DFT results

crystal	space group	case	method	result
RuPtAgAl	F-43m	-	r²SCAN	elastic constant C44 88.19 GPa; Drude plasma energy (mean over directions) 5.182 eV; resistivity times mean free path, ρλ (mean over directions) 7.796 10⁻¹⁶ Ω m²; Poisson's ratio (Hill average) 0.367; longitudinal speed of sound in a polycrystal 4.792 km/s; transverse speed of sound in a polycrystal 2.196 km/s
Ti₂AlC MAX phase	-	lattice fixed to that of Ti₂GaC	PW91	density of states within about 0.2 eV of the Fermi level 0.340 states/eV per atom